DFT results

When trigonal LiBeCrP$_2$O$_8$ (#143) is calculated with r2SCAN+U, the volume per atom is 10.1 A^3/atom.
When orthorhombic W$_3$B$_2$C (#63) is calculated with r2SCAN+D4, the volume per atom is 10.4 A^3/atom.